DFT results

| Crystal | Space group | System | Theory | Remark | Result |
|---|---|---|---|---|---|
| IrFe₇ | I4/mmm, No. 139 | Va(Ir)×, calculated in a cell of 32 atoms | vdW-DF-cx | - | density of states within about 0.4 eV of the Fermi level 0.944 states/eV per atom; spin polarisation near the Fermi level 2.57 %; net spin moment of the cell 71.89 μB; largest spin moment on one atom 2.610 μB |
| La2Pd6Sn | P-3 | neutral La interstitial, 27-atom cell | TM | doubtful: the average over energy may be far from the value at the Fermi level itself, and can even change the other way | density of states within about 0.4 eV of the Fermi level 0.510 states/eV per atom |
| SnCdNa₂Cl₆ | R3, No. 146 | Sn(Na)× (site 2 of 2), 30-atom supercell, referenced to the pure elements | r²SCAN | doubtful: the run may have ended in a false, metastable or unconverged electronic or spin state | formation energy 4.37 eV |
| Ca₂CdAsBi | Cmc2₁, No. 36 | (100) facet, 4.5 Å thick film | HISS+SOC | - | calculated band gap 0.61 eV |
| GdSi | Pnma, No. 62 | (010) facet, 3.8 Å thick film | r²SCAN | - | work function 3.06 eV |
| anti-ThCr2Si2-type BiGd₂O₂ | - | (100) facet, 5.8 Å thick film | HSE | - | calculated band gap 0.00 eV |
| AgAuSr | Pnma, No. 62 | - | r²SCAN+SOC | doubtful: it includes the strain energy of another functional's geometry | formation energy -0.57 eV/atom |
| Au₈PdMg₂ | C2/m, No. 12 | (001) facet, 6.2 Å thick film | r²SCAN | - | density of states within about 0.2 eV of the Fermi level 0.337 states/eV per atom |
| Ti | P6/mmm, No. 191 | La(Ti) (14-fold site), x_La = 11.1% | WC | - | density of states within about 0.4 eV of the Fermi level 1.423 states/eV per atom |
| NbTa₂CN₂ | Cm, No. 8 | - | GGA-PBEsol | - | density of states within about 0.4 eV of the Fermi level 0.409 states/eV per atom |
| CrTi₂CN₂ | Immm, No. 71 | - | MS-B86bl | - | net magnetic moment 0.40 μB/atom |
| Cr2S3Se | P3m1 | neutral Se-on-Cr antisite (next to 3 S and 3 Se), 24-atom cell | r²SCAN+rVV10 | doubtful | mean outward shift of the defect site's first shell of neighbours 0.215 Å; largest shift of a host atom 0.288 Å |